{"compound": "MgSiO₃", "space_group": "C2/m", "system": "biaxial ε∥ = -3%, (100) plane", "method": "LDA", "min. optical phonon freq. at Γ (imag. as negative) [cm-1]": 143.0}
{"compound": "Zn₄TeSe₂S", "space_group": "P4̄2m", "method": "Stillinger-Weber (force field)", "min. optical phonon freq. at Γ (imag. as negative) [cm-1]": 105.0}
{"compound": "Pt3NiAl4", "space_group": "R3", "method": "EAM (force field)", "min. optical phonon freq. at Γ (imag. as negative) [cm-1]": 51.95}
{"compound": "InGa₄AlN₆", "space_group": "P3m1", "method": "PET-OMAD-S (machine-learned potential)", "min. optical phonon freq. at Γ (imag. as negative) [cm-1]": 61.26}
{"compound": "TaNb₂P₃", "space_group": "P3m1", "method": "PET-MAD-S 1.6 (machine-learned potential)", "min. optical phonon freq. at Γ (imag. as negative) [cm-1]": -63.76}
{"compound": "Th₂Cu", "space_group": "I4/mcm", "method": "PBEsol", "min. optical phonon freq. at Γ (imag. as negative) [cm-1]": 35.71}
{"compound": "Zn₂STe", "space_group": "R3m", "system": "biaxial ε∥ = +0.8%, (0001) plane", "method": "PET-OMAD-S (machine-learned potential)", "min. optical phonon freq. at Γ (imag. as negative) [cm-1]": 50.96}
{"compound": "luzonite AlGa3As4", "space_group": "P-43m", "method": "PBEsol", "min. optical phonon freq. at Γ (imag. as negative) [cm-1]": 71.60}
{"compound": "Li8HfO6", "space_group": "R-3", "method": "PBEsol", "min. optical phonon freq. at Γ (imag. as negative) [cm-1]": 197.9, "mean high-frequency relative permittivity": 3.373, "mean long-wavelength refractive index": 1.837, "refractive index difference ne − no": 0.025}
{"compound": "MnCoPd₃Ni₃", "space_group": "P4mm", "method": "PET-OMat-S (machine-learned potential)", "min. optical phonon freq. at Γ (imag. as negative) [cm-1]": 110.6}
{"compound": "fluorite-type Al₂Cu", "system": "under an applied pressure of 5 GPa", "method": "PET-OMat-S (machine-learned potential)", "min. optical phonon freq. at Γ (imag. as negative) [cm-1]": 281.0}
{"compound": "Ge₃Si", "space_group": "P3m1", "system": "uniaxial strain ε = -1.5% along [0001]", "method": "LDA", "min. optical phonon freq. at Γ (imag. as negative) [cm-1]": 53.20}